Simulation summary

compound & space group & system & functional & remark & result \\
\hline
gaseous V(iPr-amd)(C5Me5)Cl & - & from the P21/c polymorph, 4 formula units per primitive cell & rev-vdW-DF2 & - & electric dipole moment 3.68 D; mean V–Cl bond distance 2.272 Å; mean V–N bond distance 2.041 Å; mean V–C bond distance 2.305 Å \\
gaseous OsOF5 & - & from the crystal with space group Pna21, 4 formula units per primitive cell & rev-vdW-DF2 & - & electric dipole moment 1.49 D; smallest harmonic vibrational wavenumber ν̃_min 154 cm^-1; mean Os–O bond distance 1.696 Å; mean Os–F bond distance 1.881 Å \\
zincblende zinc(II) sulfide & - & Pb replacing Zn, using elemental reference phases for the atomic chemical potentials & HSE06 & not checked against measurements & defect formation energy at mid-gap 2.58 eV; favoured charge state with the Fermi energy at the middle of the band gap 0.00 e; E$_{f}$(q = +2, E$_{F}$ = E$_{VBM}$) 0.73 eV; E$_{f}$(q = +1, E$_{F}$ = E$_{VBM}$) 1.38 eV; E$_{f}$(q = 0, E$_{F}$ = E$_{VBM}$) 2.58 eV \\
bixbyite indium sesquioxide & - & defect pair of Zn replacing In and Zr replacing In, ground-state structure at each charge state q & HSEsol & the pair may not be bound; not checked against measurements & relaxation volume for q = +2, E$_{F}$ at the VBM -1.5 Å^3; V$_{rel}$ (q = +2, E$_{F}$ = CBM) 9.7 Å^3 \\
SiO$_{2}$ on (001)-oriented Si$_{0.75}$Ge$_{0.25}$ strained to match the silicon lattice & - & Ge atom (bonded to 3 Si at 2.36 to 2.37 Å and 1 Ge at 2.43 Å; 4.5 Å from the defect's centre; 7.7 Å into the Si0.75Ge0.25 from the other interface) at interstitial H (charge -1; 8.9 Å into the Si0.75Ge0.25 from the interface) in a stack & HSE06 & one small model of the interface; the alloy is an ordered stand-in & ground-state Ge partial charge from intrinsic atomic orbitals -0.08 e \\
reaction of the OH⁻ anion with SiH$_{2}$(GeH$_{3}$)–GeH$_{3}$ (model compound for SiGe) that cleaves the Si–Ge linkage in water & - & associative attack at 1 molar etchant, with 2 more water molecules included explicitly & LC-ωPBE-D3(BJ)/SMD//B3LYP-D4 & this method missed its lab check; the change with temperature is unreliable; ωB97M-V's barriers for Ge and SiGe are far above those from measured etch rates & per-bond log10 TST rate (rate in s⁻¹) for 1 M etchant at T = 80 °C 3.9 \\
the reaction N2H4* + F* → NH2NH* + HF* on Ir(211) precovered with 12.8 F per nm² & - & 1.09 nm² cell & harmonic transition-state theory on RPBE//rev-vdW-DF2 & the layer rearranges into a higher form than its reference, and a lower one may exist & lg(k$_{f}$/s⁻¹) at 200 °C, site-normalised, unit coverages -2.5; lg(k$_{f}$/s⁻¹) at 300 °C, site-normalised, unit coverages 0.3; lg(k$_{f}$/s⁻¹) at 400 °C, site-normalised, unit coverages 2.3 \\
Ge(001)-(2×1), bare except at the reaction site & - & reaction CH3* → CH2* + H* (decomposition of an adsorbed fragment; the group's H moves to a surface Ge atom that is three or more bonds from its site) at the two atoms of one dimer (Ge-CH3 and Ge-H), slab model with a 2.56 nm² lateral cell & HSE06-D3(BJ)//r²SCAN+rVV10 & r2SCAN+rVV10 missed its lab check on barriers; a lower path may exist; may be too high, as neighbouring dimers tilt alike at a saddle & ΔE‡ 3.17 eV \\
TaC (tantalum monocarbide) & Fm$\bar{3}$m & free-standing 1.12 nm thick (100) film, 5 atomic layers thick, [001] transport direction, T = 300 K & RPBE on rescaled r²SCAN geometries & not checked against measurements & Sharvin conductance per unit width with E$_{F}$ shifted by -0.2 eV 13.5 G₀/nm; Sharvin conductance per unit width with E$_{F}$ shifted by -0.1 eV 13.8 G₀/nm; Sharvin conductance per unit width with E$_{F}$ shifted by +0.1 eV 13.7 G₀/nm; Sharvin conductance per unit width with E$_{F}$ shifted by +0.2 eV 13.7 G₀/nm \\
clean wurtzite ZnO(10$\bar{1}$0) & - & surface Zn atom (bonded to 3 O, and to O of the adsorbate; 0.1 Å above the adsorbate-free surface's top heavy atom) beside reacted MoO2Cl2 (split into ClMoO2 (on O and Zn) and Cl (on Zn)), adsorbed at a surface density of 0.75 × 10¹⁴ per cm² & PBEsol ΔSCF on r²SCAN+rVV10 geometries & its lab check passed, but had no case like this; its calibration, in a metal, may not carry over; other products may be lower & Zn 2p3/2 core-level binding energy (CLBE, from the surface's pre-adsorption vacuum level, aligned to one measured peak) 1026.43 eV \\
rutile titania & - & Co replacing Ti, charge +1, spin 1, about C1 symmetry, nucleus: Ti with 6 O at 1.82 to 2.17 Å, 2.17 Å from the atom with the most spin & PBEsol on HSE06 geometries & this charge is never the stable one & atomic spin population (Voronoi partitioning) -0.010 electrons \\
solid Ga(C5H7O3)3 (C5H7O3 has SMILES COC(=O)C=C(C)[O-]) & - & hypothetical P$\bar{1}$ molecular crystal with 2 formula units in the primitive cell, packing taken from the Al analog & PBE0-D4//rev-vdW-DF2 & the same calculation in rev-vdW-DF2 missed its lab check on differences between like compounds & Δ$_{sub}$H at 298 K 128.1 kJ mol⁻¹ \\
amorphous In-Ga-Zn oxide (In:Ga:Zn = 2:3:1) & - & Ga atom (neighbours O at 1.88, 1.91 and 1.91 Å; nearest metal Zn at 2.66 Å; 3.56 Å from the defect) with the most spin in its sphere at an O vacancy holding one H (charge 0; as H on metal; the missing O was bonded to 1 In, 2 Ga and 1 Zn; nearest metals Ga at 1.8 Å, Ga at 2.2 Å, In at 2.4 Å, Zn at 2.9 Å and Ga at 3.6 Å) & r²SCAN & a learned potential made the glass; it may ionize in a larger cell; this form is never the stable one in HSE06 & l = 0 component of the spin population in the atom's PAW augmentation sphere 0.139 electrons; p-projected spin density integrated over the atomic PAW sphere 0.070 electrons; d-projected spin population within the atomic PAW sphere 0.008 electrons \\
Si(100)-(2×1) passivated with one I per dimer atom (two per dimer) & - & etch step (*Si)2(*SiI)SiI + Br(g) → (*Si)2SiIBr + *SiI• (Br• breaking the Si-Si dimer bond), periodic surface cell, 1.18 nm² in area & r²SCAN+rVV10 & includes the strain of a crowded layer & ΔZPE of activation from the adsorbed state 0.00 eV \\
amorphous 5:1:6 indium-gallium-zinc oxide & - & Ga atom (neighbours O at 1.83, 1.86 and 1.88 Å; H at 1.57 Å; nearest metal In at 3.05 Å; 1.57 Å from the defect) at an O vacancy with one H 3.2 Å away (charge -1; as H on metal; the missing O was bonded to 1 In, 1 Ga and 1 Zn; the metals nearest to the vacant site are In at 1.7 Å, In at 2.0 Å, In at 2.3 Å, Zn at 2.3 Å and Zn at 3.7 Å) & HSE06 on r²SCAN geometries & such values missed their lab check; a learned potential made the glass; the structure isn't a minimum in HSE06; metals trap two of the electrons, and in HSE06 such forms are almost never as stable as charge +1 & ⁷¹Ga quadrupole coupling C_Q (eQV_zz/h) -17.9 MHz; η$_{Q}$ 0.53 \\
gas-phase dissociative ionization e⁻ + VEtCl3 → VCl3 + C2H5⁺ + 2 e⁻ & - & - & CCSD(T)//ωB97X-D3(BJ) & not checked against measurements; some of this molecule's thresholds have a large triples correction & 0 K thermochemical threshold energy 9.99 eV \\
amorphous oxide of In and Ga in the atomic ratio 1:5 & - & Ga atom (bonded to 5 O at 1.87 to 2.18 Å), defect-free, melt-quenched sample 4 & r²SCAN with semicore states & such values missed their lab check; a learned potential made the glass & ⁷¹Ga quadrupole coupling C_Q (eQV_zz/h) -20.1 MHz \\
Zn diffusion along the coincidence interface of Cu(111) with bcc Ta(110) & - & coincidence lattice with 14:10 surface cells, θ = 10.2°, ε(Ta) = 3.1%, -2.7% & RPBE & the same calculation in r2SCAN missed its lab check; an idealized interface & activation energy Q for diffusion parallel to [$\bar{1}$01], incl. any defect formation 1.49 eV; activation energy Q for diffusion parallel to [1$\bar{2}$1], incl. any defect formation 1.49 eV; minimum activation energy over directions, referenced to bulk diffusion -0.15 eV; Q$_{gb}$,min − Q$_{bulk}$ + E$_{seg}$ -0.20 eV \\
4H-SiC & P63mc & B on Si's site next to S on C's site, 4H polytype, charge 0, spin 1/2, on the hexagonal site of C and the hexagonal site of Si, about Cs symmetry, nucleus: S with 1 B at 2.09 Å and 3 Si at 2.18 to 2.23 Å, part of the defect, 2.23 Å from the atom with the most spin & PBEsol on HSE06 geometries & the cell is far too small for this state; sensitive to the k-mesh; the isotropic part lacks core polarization & A$_{iso}$(³³S) 48.7 MHz; anisotropic ³³S hyperfine parameter b (A∥ = a + 2b) 1.43 MHz \\
aqueous cleavage of the Si-Si bond of SiF-Si at a corner of a ten-atom cage cut from silicon and capped with H, as on a (111) face (a cluster model of silicon) by HF with H3O⁺ & - & 3 additional explicit water molecules, 1 M preassociated etchant, associative pathway & ωB97M-V/C-PCM//B3LYP-D4 & this method missed its lab check & ΔG‡(25 °C, largest rise from reactants or any earlier minimum) 145.9 kJ mol⁻¹; per-bond log10 TST rate (rate in s⁻¹) for 1 M preassociated etchant at T = 25 °C -12.8 \\
substitutional In on an Hf site near the amorphous HfO$_{2}$/amorphous InGaZn$_{4}$O$_{7}$ interface & - & at a depth of 2.6 Å in amorphous HfO$_{2}$ from interface 1, 7-fold coordinated by O & HISS & one site in one model; includes a wider rearrangement of the stack; involves a charge at which the stack's own anions bond to each other; the same calculation in HSE06 missed its lab check & defect effective U parameter centered on charge state 0 -0.32 eV \\
GaN (gallium(III) nitride) & - & defect pair of B replacing Ga and Fe replacing Ga, charge 0, spin 5/2, about C1 symmetry, nucleus: Ga with 4 N at 1.95 to 1.96 Å, 3.24 Å from the atom with the most spin & PBEsol on HSE06 geometries & the isotropic part lacks core polarization & isotropic hf interaction constant a of ⁶⁹Ga 9.50 MHz; b(⁶⁹Ga) (axial hf term, A∥ = a + 2b) 1.18 MHz \\
InGaZnO$_{4}$ quenched into the amorphous state at 270 K ps⁻¹ & - & O atom (bonded to 3 In and 1 Ga; 3.32 Å from the defect) at an O vacancy (charge +2; the missing O was bonded to 1 In, 1 Ga and 1 Zn; nearest metals Zn at 1.9 Å, In at 2.2 Å, Zn at 2.5 Å, Ga at 3.1 Å and Zn at 3.4 Å) & r²SCAN & such values missed their lab check; a learned potential made the glass; includes a lasting rearrangement of the glass & nuclear quadrupole coupling constant C_Q of ¹⁷O 2.21 MHz; η$_{Q}$ 0.88 \\
V$_{2}$AlC (vanadium aluminium carbide) & P6$_{3}$/mmc & Cr replacing Al & RPBE on r²SCAN geometries & - & Cr site moment, m(Cr) 2.30 μ_B \\
GaP (gallium(III) phosphide) & F$\bar{4}$3m & interstitial Li at the Ga core of the 30° Shockley partial, Burgers vector 1/6⟨112⟩, line along ⟨110⟩, glide plane (111), core structure: glide set, with its core atoms paired along the line, one defect per 15.4 Å of line & r²SCAN & - & distance between lithium and its closest atom in the bulk, charge +1 2.39 Å; net charge on the lithium atom from Löwdin population analysis, for the bulk defect with total charge +1 0.77 e \\
quartz (silicon dioxide) & P3$_{2}$21 & defect pair of Al replacing Si and Li at an interstitial site, charge -1, spin 1/2, about C1 symmetry, nucleus: Al with 4 O at 1.70 to 1.76 Å and 1 Li at 2.56 Å, part of the defect, 5.06 Å from the atom with the most spin & r²SCAN on HSE06 geometries & this charge is never the stable one; the sign means little, as η is near 1 & quadrupole coupling constant C$_{Q}$(²⁷Al) 7.42 MHz \\
Hf$_{2}$Si$_{2}$O$_{5}$N$_{2}$ with an amorphous structure & - & reaction Si-O + HBr → Si-Br + H-O of one molecule with one Si-O bond, at one typical 1.67 Å bond, attacked Si bonded to 2 O and 2 N, leaving O bonded to 2 Si at 129° to the bond, before the molecule arrives & r²SCAN+rVV10 & a learned potential made the glass & net Bader charge of the silicon atom under attack 3.15 e; Bader charge on the leaving O atom -1.65 e \\
GaAs (gallium(III) arsenide) & - & Fe at an interstitial site, net spin moment: 4 μB for charge +2, 3 μB for charge +1, metastable defect configuration for charge +2 & HISS & - & mass-weighted displacement ΔQ between charge states +2 and +1 1.78 amu^½ Å; maximum displacement of any atom between the q = +2 and q = +1 geometries 0.10 Å \\
amorphous oxide of In and Ga in the atomic ratio 3:1 & - & O atom (bonded to 3 In; 2.43 Å from the defect) at an O vacancy with one H 2.6 Å away (charge -1; as H on metal; the missing O was bonded to 3 In; the metals nearest to the vacant site are In at 1.6 Å, In at 2.2 Å, In at 2.5 Å, In at 2.8 Å and Ga at 3.0 Å) & r²SCAN & such values missed their lab check; a learned potential made the glass; it may ionize in a larger cell; metals trap two of the electrons, and in HSE06 such forms are almost never as stable as charge +1 & nuclear quadrupole coupling constant C_Q of ¹⁷O 5.92 MHz; η$_{Q}$ 0.57 \\
gold interstitial in amorphous SiO$_{2}$ & - & charge state -1, E$_{F}$ at midgap, averaged over the lowest-energy site of each cell & DD-PBE0 on r²SCAN geometries & not checked against measurements; a learned potential made the glass & solution energy relative to a free gold atom 2.22 eV \\
Al$_{0.67}$Sc$_{0.33}$N:Zn,O (layered hexagonal, planarity enforced, Zn = 4.17% of cations, O = 4.17% of anions) & - & unstressed, disorder represented by a single Al$_{30}$Sc$_{16}$Zn$_{2}$N$_{46}$O$_{2}$ quasirandom cell & HSE06 on r²SCAN+rVV10 geometries & not checked against measurements & valence band offset relative to the wurtzite phase (anion-aligned) 1.05 eV; lowest unoccupied level relative to that of the wurtzite phase, aligned at the anions -0.47 eV \\
amorphous 1:3:6 indium-gallium-zinc oxide & - & Zn atom (bonded to 3 O; to 4 O without the defect; 2.88 Å from the defect) at an O vacancy holding one H (charge -1; as H on metal; the missing O was bonded to 1 Ga and 3 Zn; nearest metals Zn at 1.5 Å, Ga at 1.7 Å, Zn at 2.0 Å, Zn at 2.3 Å and Ga at 3.4 Å) & LAK on r²SCAN geometries & such values missed their lab check; a learned potential made the glass; metals trap two of the electrons, and in HSE06 such forms are almost never as stable as charge +1 & ⁶⁷Zn quadrupole coupling constant (C_Q) 48.2 MHz \\